DFT results

crystal, space group, case, functional, density of states within about 0.2 eV of the Fermi level [states/eV per atom]
Mg-Ru compound Mg3Ru, I4/mmm, "(100) slab, 4.1 Å film", r2SCAN, 0.732
Ni-Sn compound Ni3Sn, I4/mmm, "(100) slab, 7.5 Å film", r2SCAN, 1.163